Simulation summary

Calculations on SrAl<sub>2</sub>SiO<sub>3</sub>N<sub>2</sub> (#19) with r2SCAN yield a shear modulus of 69.3 GPa, a Young's modulus (Y) of 176 GPa, a transverse contraction ratio of 0.27, a ρ of 3.63 g/cc, a bulk modulus B of 124 GPa and a universal elastic anisotropy index of 0.13. Experimentally, it has a density of 3.701 g/cm³ (orthorhombic, calculated from lattice parameters).
With r2SCAN+U, we obtain for VP<sub>4</sub>O<sub>12</sub> (#4) an electric field gradient (EFG) V<sub>zz</sub> at vanadium nuclei of 4.20 ×10²¹ V/m², an asymmetry parameter η of the V EFG tensor of 0.32, a V quadrupolar coupling constant C<sub>Q</sub> (absolute value) of 5.28 MHz and a V NQR frequency ν<sub>NQR</sub> (highest line) of 1.12 MHz.
Calculations on Zr<sub>3</sub>CN<sub>2</sub> (#71) with r2SCAN yield a Bader volume averaged over Zr sites of 11.4 Å^3, a Bader volume averaged over C sites of 14.2 Å^3 and a Bader volume averaged over N sites of 13.0 Å^3.
With r2SCAN, we obtain for HfFe4B2 (P42/mnm) a Re ε<sub>r</sub> at 633 nm wavelength of -3.3 and an imaginary part of the dielectric function at 633 nm of 21.
With r2SCAN, we obtain for Sc4Au3Sn (R-3m) an E<sub>form</sub> of -0.79 eV per atom.
Calculations on ThCr<sub>2</sub>Si<sub>2</sub> (#139) with r2SCAN yield a CIE L* of 76, an a* of 1, a CIE b* of 0.00 and a CIELAB chroma of 1.
Calculations on Ta<sub>3</sub>Nb<sub>4</sub>In (#123) with r2SCAN yield a ħω_p of 4.80 eV, a v<sub>F</sub>,rms of 4.03 ×10⁵ m/s, a ρλ of 9.11 ×10⁻¹⁶ Ω m², a minimum plasma energy ħω_p of 4.68 eV, a Drude plasma energy (maximum over directions) of 5.01 eV and a ρ × λ (best axis) of 8.79 ×10⁻¹⁶ Ω m².
Calculations on Ba<sub>2</sub>Ag<sub>3</sub>Al<sub>5</sub> (#72) with r2SCAN yield a volume per atom of 23.6 Å3/atom.